Computed values

| compound | space group | functional | result |
|---|---|---|---|
| BaAg2Ga3 | Cmcm | r2SCAN | E<sub>form</sub> -0.30 eV per atom |
| C<sub>13</sub>H<sub>19</sub>N<sub>3</sub>O<sub>2</sub> | P2<sub>1</sub> | HSE06 | computed minimum direct band gap 4.90 eV; computed fundamental gap including spin–orbit effects 4.85 eV |
| V-Ni-Ga compound V<sub>4</sub>NiGa | Cmmm | r2SCAN | shortest Ni–Ga bond length 2.51 angstrom; shortest V–V distance 2.51 angstrom |
| YAcUO<sub>6</sub> (yttrium actinium uranium oxide) | P-31c | r2SCAN | V<sub>zz</sub>(O) 1.20 ×10²¹ V/m²; O-site field-gradient asymmetry parameter 0.35; magnitude of e²qQ/h at the O site 0.744 MHz; highest nuclear quadrupole resonance frequency of oxygen 0.218 MHz |
| Sc12Co6Ru | Im-3 | r2SCAN | net magnetization 0.040 T; P(E<sub>F</sub>) -28 % |
| Sc-Zr compound ScZr<sub>8</sub> | P6/mmm | r2SCAN | shortest Zr–Zr distance 2.86 angstrom; shortest Sc–Sc distance 3.16 angstrom |
| Tl<sub>3</sub>Th<sub>2</sub>PuTe<sub>6</sub> (thallium thorium plutonium telluride) | C2/m | r²SCAN+rVV10 | number of 6d electrons per plutonium atom in filled states 1.9; number of 5f electrons per plutonium atom in filled states 5.7; band center ε_5f − E<sub>F</sub> of occupied Pu states -0.76 eV; number of 5s electrons per tellurium atom in filled states 1.6; band center ε_5s − E<sub>F</sub> of occupied Te states -11.94 eV; number of 5p electrons per tellurium atom in filled states 4.3 |
| Ca-Cu-Zn compound Ca<sub>2</sub>Cu<sub>3</sub>Zn | Fmmm | r2SCAN | V<sub>zz</sub>(Zn) 6.23 ×10²¹ V/m²; Zn-site field-gradient asymmetry parameter 0.03; magnitude of e²qQ/h at the Zn site 18.4 MHz; highest nuclear quadrupole resonance frequency of zinc 5.51 MHz |
| Y2ZnGa9 | P4/mmm | r2SCAN | interband part of Im ε(ω) at a photon energy of 0.5 eV 129; interband part of Im ε(ω) at a photon energy of 0.75 eV 107; interband part of Im ε(ω) at a photon energy of 1 eV 89; interband part of Im ε(ω) at a photon energy of 1.25 eV 66; interband part of Im ε(ω) at a photon energy of 1.5 eV 53; interband part of Im ε(ω) at a photon energy of 2 eV 40 |
| ordered Hg<sub>0.25</sub>Zn<sub>0.75</sub>S | P-43m | r2SCAN | E<sub>g</sub> (r2SCAN, no SOC) 1.73 eV |
| Ca<sub>8</sub>Ga<sub>2</sub>Ge (calcium gallium germanide) | C2/m | r2SCAN | ρ × λ (worst axis) 57.4 ×10⁻¹⁶ Ω m²; spin polarization of the current 71 % |
| SnGe7Te8 | R3m | r²SCAN+rVV10 | bulk elastic modulus 36 GPa |